Computed values

Calculations on Zn3V2O8 (Cmce) with the RPA on the volume (on r²SCAN's orbitals) yield a volume in the random-phase approximation of 11.25 A^3/atom.
With r2SCAN meta-GGA, we obtain for PuTl$_{7}$ intermetallic (Fm-3m) (remark: the magnetic order is undecided) a maximum magnetic moment on an individual atom of 5.48 Bohr magnetons, a μ$_{0M}$ of 0.29 T, a spin polarization ratio at the Fermi energy (absolute value) of 38 % and an energy advantage of parallel spin alignment over the best alternative arrangement of 1 meV per magnetic atom.